When triclinic C18H24F12N8NiP2 (P-1) is calculated with r2SCAN+rVV10, the mean Bader basin volume (Ni) is 14.1 Å³, the mean Bader basin volume (C) is 9.5 Å³, the mean Bader basin volume (P) is 2.2 Å³, the mean Bader basin volume (N) is 11.0 Å³, the mean Bader basin volume (H) is 5.8 Å³ and the mean Bader basin volume (F) is 15.0 Å³.